Computed values

- Ni3InSn2 (P6/mmm): hybrid DFT (HSE06) heat of formation -0.32 eV/atom
- SrYAgTe3 (Cmcm): PET-OMAD-S+D3(BJ) (machine-learned potential) heat of formation -1.22 eV/atom
- IrPtSn4 (P4/mmm): PET-OMat-S (machine-learned potential) heat of formation -0.38 eV/atom
- HfTiSe2Te2 (P2/m): optB88-vdW heat of formation -1.11 eV/atom
- Au2In2Sb (P-3m1): MACE-MPA-0 (machine-learned potential) heat of formation -0.14 eV/atom
- HgCd2Sn2Te5 (Imm2): PET-OMAD-S (machine-learned potential) heat of formation -0.24 eV/atom
- AuCu4 (I4/m): DFT-PBEsol heat of formation -0.02 eV/atom
- Ga3BP3Sb (P3m1): RPA@r2SCAN heat of formation -0.10 eV/atom
- Ca3MgPNI2 (Pm): PET-MAD-S 1.6+D3(BJ) (machine-learned potential) heat of formation -1.48 eV/atom
- CdSn4Te5 (I4/mmm): rMS-RPBEl heat of formation -0.26 eV/atom
- Co2CrS4 (P-42m): hybrid DFT (HSE06) (remark: doubtful: it includes the strain energy of another functional's geometry) heat of formation -0.47 eV/atom
- BiSbAs2 (R3m): HSE06+D3(BJ) heat of formation 0.03 eV/atom